Formula  Space group  Theory  Result
Y3Ir2Zn  P4/mmm  r²SCAN  average partial charge on yttrium by Bader partitioning 1.64 e; average partial charge on iridium by Bader partitioning -1.89 e; average partial charge on zinc by Bader partitioning -1.13 e
CsKPbSe2  C2/m  r2SCAN+rVV10  average partial charge on cesium by Bader partitioning 0.79 e; average partial charge on potassium by Bader partitioning 0.78 e; average partial charge on lead by Bader partitioning 0.58 e; average partial charge on selenium by Bader partitioning -1.07 e
Sc2Ni6Si  C2/m  r²SCAN  average partial charge on scandium by Bader partitioning 1.60 e; average partial charge on nickel by Bader partitioning -0.57 e; average partial charge on silicon by Bader partitioning 0.20 e
telluronevskite (Bi3TeSe2)  P-3m1  r2SCAN+rVV10  average partial charge on bismuth by Bader partitioning 0.68 e; average partial charge on tellurium by Bader partitioning -0.68 e; average partial charge on selenium by Bader partitioning -0.68 e
MnFePt2  P4/mmm  r²SCAN  average partial charge on manganese by Bader partitioning 0.93 e; average partial charge on iron by Bader partitioning 0.80 e; average partial charge on platinum by Bader partitioning -0.87 e
C22H30N12NiO8  P-1  r2SCAN+rVV10  average partial charge on nickel by Bader partitioning 1.30 e; average partial charge on carbon by Bader partitioning 0.58 e; average partial charge on oxygen by Bader partitioning -1.24 e; average partial charge on nitrogen by Bader partitioning -0.92 e; average partial charge on hydrogen by Bader partitioning 0.23 e
YPdCuGe2  I-4m2  r²SCAN  average partial charge on yttrium by Bader partitioning 1.74 e; average partial charge on palladium by Bader partitioning -0.71 e; average partial charge on copper by Bader partitioning -0.07 e; average partial charge on germanium by Bader partitioning -0.48 e
Ta2Co3Si  P63/mmc  r²SCAN  average partial charge on tantalum by Bader partitioning 1.11 e; average partial charge on cobalt by Bader partitioning -0.67 e; average partial charge on silicon by Bader partitioning -0.23 e
MgPt5Te  P4/mmm  r²SCAN  average partial charge on magnesium by Bader partitioning 1.67 e; average partial charge on platinum by Bader partitioning -0.46 e; average partial charge on tellurium by Bader partitioning 0.62 e
CrTa2Se2S4  R3m  r2SCAN+rVV10  average partial charge on chromium by Bader partitioning 1.14 e; average partial charge on tantalum by Bader partitioning 1.86 e; average partial charge on selenium by Bader partitioning -0.56 e; average partial charge on sulfur by Bader partitioning -0.94 e
erbium monosilicide  Pnma  r²SCAN  average partial charge on erbium by Bader partitioning 1.41 e; average partial charge on silicon by Bader partitioning -1.41 e
IrZn4  Im-3m  r²SCAN  average partial charge on iridium by Bader partitioning -1.26 e; average partial charge on zinc by Bader partitioning 0.32 e